- glassy As24Sb7S69 (at.%): r²SCAN+rVV10 (remark: a learned potential made the glass; this method failed its lab check; its conductivities tend to be low) Allen–Feldman thermal conductivity κAF at T = 600 K 0.176 W/(m K)
- amorphous La36Ge9Te55 oxide: r²SCAN+rVV10 (remark: a learned potential made the glass; this method failed its lab check; its conductivities tend to be low) Allen–Feldman thermal conductivity κAF at T = 100 K 0.305 W/(m K), Allen–Feldman thermal conductivity κAF at T = 150 K 0.378 W/(m K), Allen–Feldman thermal conductivity κAF at T = 200 K 0.426 W/(m K), Allen–Feldman thermal conductivity κAF at T = 250 K 0.459 W/(m K), Allen–Feldman thermal conductivity κAF at T = 400 K 0.512 W/(m K), Allen–Feldman thermal conductivity κAF at T = 500 K 0.529 W/(m K)
- glassy ZrO2–Sc2O3–SrO (69.1 mol% ZrO2, 21.2 mol% Sc2O3, 9.7 mol% SrO): r²SCAN+rVV10 (remark: a learned potential made the glass; this method failed its lab check; its conductivities tend to be low) Allen–Feldman thermal conductivity κAF at T = 100 K 0.481 W/(m K), Allen–Feldman thermal conductivity κAF at T = 150 K 0.694 W/(m K), Allen–Feldman thermal conductivity κAF at T = 200 K 0.844 W/(m K), Allen–Feldman thermal conductivity κAF at T = 250 K 0.945 W/(m K), Allen–Feldman thermal conductivity κAF at T = 400 K 1.10 W/(m K), Allen–Feldman thermal conductivity κAF at T = 500 K 1.14 W/(m K)
- amorphous Al61Ti39 oxide: r²SCAN+rVV10 (remark: a learned potential made the glass; this method failed its lab check; its conductivities tend to be low) Allen–Feldman thermal conductivity κAF at T = 600 K 1.72 W/(m K)